First-principles data

According to DFT-PBE, the cubic ScN(0 0 1) surface (13.6 Å film) has a surface formation energy of 1.18 J m⁻².
According to r²SCAN+D3(BJ), the (100) surface of rutile SnO2 (P42/mnm) (9.7 Å film) has a surface formation energy of 1.66 J m⁻².
According to DFT (LDA), the rocksalt ZrN(1 1 0) surface (Fm-3m, no. 225) (11.2 Å film) (remark: doubtful: it includes the strain energy of another functional's geometry) has a surface formation energy of 3.11 J m⁻².
At the WC level, the NiAs-type PtSb(10-10) surface (11.0 Å film) (remark: doubtful: it includes the strain energy of another functional's geometry) shows a surface formation energy of 0.88 J m⁻².
At the rigid-ion Morse (force field) level, the TiSiO4(0 1 0) surface (Cmmm, no. 65) (12.7 Å film) shows a surface formation energy of 1.69 J m⁻².
At the DFT-r2SCAN level, the AgCu2Sn(1 0 0) surface (Pmn2_1, no. 31) (8.9 Å film) (remark: doubtful: it includes the strain energy of another functional's geometry) shows a surface formation energy of 0.80 J m⁻².
According to rev-vdW-DF2, the KYF4(11-20) surface (R-3m, no. 166) (4.0 Å film) (remark: doubtful: it includes the strain energy of another functional's geometry) has a surface formation energy of 0.39 J m⁻².
At the DFT-PBEsol level, the (11-20) surface of AgCuCl2 (P3m1) (7.9 Å film) (remark: doubtful: it includes the strain energy of another functional's geometry) shows a surface formation energy of 0.05 J m⁻².
At the SevenNet-l3i5 (machine-learned potential) level, the Ge2STe(0 1 0) surface (Cm, no. 8) (6.1 Å film) shows a surface formation energy of 0.28 J m⁻².
At the DFT-PBE level, the fcc Rh(0 0 1) surface (23.0 Å film) shows a surface formation energy of 2.37 J m⁻².
At the DFT-PBEsol level, the (100) surface of Y2AlSi2 (Immm) (6.1 Å film) shows a surface formation energy of 1.58 J m⁻².
According to DFT-r2SCAN, the (110) surface of AlSb (F-43m) (6.5 Å film) has a surface formation energy of 0.69 J m⁻².